Computed values

InPd2Pt6 (space group Imm2, No. 44) (+0.75% isotropic strain within the (100) plane) was studied in HSE06, where its density of states N(E) averaged over approximately E_F ± 0.2 eV equals 0.724 states/eV per atom, its strain-induced change in total energy equals 0.602 meV atom⁻¹ and its average in-plane stress (σ_xx + σ_yy)/2 (tensile > 0) equals 0.762 GPa.
V2GaB (space group P63/mmc) (on the lattice of V2GaC) was studied in LDA, where its density of states N(E) averaged over approximately E_F ± 0.2 eV equals 0.332 states/eV per atom.
SmFe2C2 (space group I4/mmm) (-1.5% biaxial strain in the (100) plane) was studied in r2SCAN, where its density of states N(E) averaged over approximately E_F ± 0.2 eV equals 0.937 states/eV per atom, its DOS spin polarization near E_F equals 66.22 % and its largest on-site spin moment equals 5.279 Bohr magnetons.
Hf4Si2CO (space group P-3m1) was studied in PBEsol, where its density of states N(E) averaged over approximately E_F ± 0.2 eV equals 0.340 states/eV per atom, its G_Hill equals 79.10 GPa, its E_VRH equals 206.1 GPa, its elastic tensor component C11 equals 246.6 GPa, its elastic tensor component C12 equals 104.7 GPa and its elastic tensor component C13 equals 155.2 GPa.
AlMn3Te6 (space group Pm, No. 6) (3 GPa) was studied in v2-sregTM, where its density of states N(E) averaged over approximately E_F ± 0.2 eV equals 0.427 states/eV per atom, its DOS spin polarization near E_F equals 14.14 % and its largest on-site spin moment equals 3.518 Bohr magnetons.
MoTa2Se3Te3 (space group P3m1) was studied in HSE06, where its density of states N(E) averaged over approximately E_F ± 0.2 eV equals 0.385 states/eV per atom.
Within vdW-DF2, NbSi4Ti2V (space group Pmmm, No. 47) is found to have a density of states N(E) averaged over approximately E_F ± 0.2 eV of 0.539 states/eV per atom.
AgCuIr8 (space group P4/m, No. 83) was studied in PBEsol, where its density of states N(E) averaged over approximately E_F ± 0.2 eV equals 0.893 states/eV per atom.
Within PBEsol+SOC, Al4Fe3Mn2 (space group P-3m1, No. 164) (12 GPa) is found to have a density of states N(E) averaged over approximately E_F ± 0.2 eV of 0.954 states/eV per atom, a largest on-site spin moment of 2.272 Bohr magnetons and a magnitude of the largest atomic orbital magnetic moment of 0.051 Bohr magnetons.
Rh4Ir2In2BC (space group I4/mmm) was studied in r2SCAN, where its density of states N(E) averaged over approximately E_F ± 0.2 eV equals 0.505 states/eV per atom.
CoCuMgZn (space group Pmmm, No. 47) (using the MgRhCuZn cell parameters) was studied in r2SCAN, where its density of states N(E) averaged over approximately E_F ± 0.2 eV equals 0.274 states/eV per atom, its average v_F equals 7.393 10⁵ m/s, its DOS spin polarization near E_F equals 8.91 % and its largest on-site spin moment equals 1.770 Bohr magnetons.
Within optB88-vdW, Sc5Sb (space group Cmmm) is found to have a density of states N(E) averaged over approximately E_F ± 0.2 eV of 1.664 states/eV per atom.
Within r2SCAN, MgPd5Sn (space group P4/mmm, No. 123) is found to have a density of states N(E) averaged over approximately E_F ± 0.2 eV of 0.523 states/eV per atom, a G_Hill of 38.78 GPa, an E_VRH of 106.2 GPa, an elastic tensor component C11 of 165.7 GPa, an elastic tensor component C12 of 103.5 GPa and an elastic tensor component C13 of 130.5 GPa.
CuGa5Ru4 (space group P4/mmm, No. 123) was studied in HSE06, where its density of states N(E) averaged over approximately E_F ± 0.2 eV equals 0.332 states/eV per atom, its G_Hill equals 91.91 GPa, its E_VRH equals 237.3 GPa, its elastic tensor component C11 equals 311.1 GPa, its elastic tensor component C12 equals 136.0 GPa and its elastic tensor component C13 equals 123.9 GPa.
CSi3 (space group P-4m2, No. 115) was studied in LDA, where its density of states N(E) averaged over approximately E_F ± 0.2 eV equals 0.060 states/eV per atom.
Within WC, Cs2I6LiV (space group P-3m1, No. 164) is found to have a density of states N(E) averaged over approximately E_F ± 0.2 eV of 0.697 states/eV per atom, a DOS spin polarization near E_F of 100 % and a largest on-site spin moment of 1.881 Bohr magnetons.